PtI₂Br₂ [P2/m, no. 10]
functional: LDA
density of states within about 0.2 eV of the Fermi level: 0.531 states/eV per atom
shear modulus (Hill average): 12.84 GPa
Young's modulus (Hill average): 34.30 GPa
Poisson's ratio (Hill average): 0.336

RbAuS [Cmcm, no. 63]
functional: r2SCAN
bulk modulus: 17 GPa